DFT results

r²SCAN with half a core hole gives an O atom (neighbours Ga at 1.84 Å (which has 4 O), Ga at 1.84 Å (4 O), Zn at 2.01 Å (4 O)) in non-crystalline Ga-Zn oxide of metal composition Ga:Zn = 1:1 (non-defective cell, melt-quench realization 8, spectrum broadened by 1 eV, photon energies calibrated using the experimental ZnO peak) (remark: not checked against measurements; a learned potential made the glass) an O K-edge peak absorption cross section (single peak) of 1.53 Mb.
ωB97X-D3(BJ) predicts that the product complex of the gas-phase protolysis Ru(Me-amd)2(CO)2 + H2O2 → Ru(Me-amd)(OOH)(CO)2 + HMe-amd (singlet; HMe-amd: N,N'-dimethylacetamidine, Me-amd: N,N'-dimethylacetamidinate) has a H-N bond distance (bond that forms during the reaction) of 1.04 angstrom and a Mayer bond order of the new H–N bond made by the reaction of 0.86.
r²SCAN+rVV10 on rev-vdW-DF2 geometries predicts that an ordered monolayer of the phosphonic acid C7H9O3P (R-PO(OH)2 → RPO3H* + ½ H2, R = benzyl) on bare Al(111) (3.63 molecules per nm², 1 per cell) (remark: not checked against measurements; a thicker slab binds a little more weakly) has a monolayer formation energy per molecule from the uncoated substrate and the vapor (negative values favorable) of -2.84 eV.
HSE06-D3(BJ)//r²SCAN+rVV10 predicts that the reaction AlMe2* → AlMe* + Me* (further dissociation; following AlMe3 → AlMe2* + Me*; the grafted Al is bonded to two O of the surface) on bare (101) surface of anatase TiO₂ (surface cell area 1.16 nm²) (remark: not checked against measurements) has a barrier height of 0.59 eV and a barrier for the reverse reaction of 0.12 eV.
r²SCAN+rVV10 gives O-deficient, Be-doped monoclinic HfO₂ (P21/c), 3.12% of cation sites holding Be and 1.56% of O sites empty for charge neutrality (epitaxially strained to the (111) plane of the polar phase at -2% biaxial strain, in its own lowest-energy orientation, single Hf₃₁BeO₆₃ SQS) (remark: not checked against measurements; the monoclinic phase is strongly distorted) a mean static dielectric constant at fixed strain of 20.2, an ε_zz(0) at fixed strain, z along the film normal, long axis ≈55° and twofold axis ≈55° from z, z within its acute angle of 20.3, a mean optical dielectric constant of 4.52, a lowest eigenvalue of the clamped static dielectric tensor of 15.0, a median principal value of the static relative permittivity tensor, constant strain of 19.9 and a largest principal static ε_r at constant strain of 25.7.
DFT-r2SCAN gives the (Cᵢ + V_Sc) complex in Al₃Sc (scandium trialuminide) (space group Pm-3m) (remark: probably only metastable against splitting into two defects) a defect relaxation volume (216-site supercell) of -1.3 Å^3, a separation between the defect atom and its nearest Al neighbour of 1.98 angstrom, a distance from the C defect atom to the center of the vacant site of 1.93 angstrom and a Bader net charge of the carbon atom forming the defect of -3.19 e.
LAK on r²SCAN geometries predicts that an In atom (bonded to 6 O; 3.64 Å from the defect) (the higher in coupling of 2 such) at an O vacancy (charge 0; the missing O was bonded to 3 In; nearest metals In at 1.6 Å, In at 1.9 Å, In at 2.1 Å, In at 3.6 Å and In at 3.6 Å) in non-crystalline In-Zn oxide of metal composition In:Zn = 5:1 (remark: such values missed their lab check, which had only other elements; a learned potential made the glass) has a QCC C_Q for In-115 of 177 MHz.
DFT-r2SCAN predicts that the (10-10) facet of ZrB₂ (zirconium boride) (space group P6/mmm) (AlB₂ structure type, 16.5 Å relaxed slab, surface cell 1×1, cleavage spacing 0.91 Å, B/Zr terminated faces, at the B-terminated surface the B atom lying 2.43 Å below the outermost atom) (remark: r2SCAN probably overstates the clean faces' magnetism) has a z − z_bulk (z along the outward surface normal) of 0.00 angstrom, a lateral displacement relative to the bulk-terminated position of 0.00 angstrom, a Bader effective charge Q of -0.84 e and a shortest B-B interatomic distance of 1.826 angstrom.